Yttrium at the aluminum position in 2H-AlN (charge +1, spin 1/2, about Cs symmetry, nucleus: Al with 4 N at 1.87 to 1.90 Å, 4.53 Å from the atom with the most spin, mean of 2 alike) was studied in PBEsol on HSE06 geometries, where its e²qQ/h of ²⁷Al equals -2.40 MHz and its site spin magnetisation (Voronoi-cell integration) equals 0.005 electrons.
Within PBEsol on HSE06 geometries, tantalum at the aluminum position in α-Al$_2$O$_3$ (R$\bar{3}$c) (charge -1, spin 3/2, about C3 symmetry, nucleus: Al with 6 O at 1.87 to 1.99 Å, 2.69 Å from the atom with the most spin) is found to have an e²qQ/h of ²⁷Al of 1.51 MHz and a site spin magnetisation (Voronoi-cell integration) of 0.024 electrons.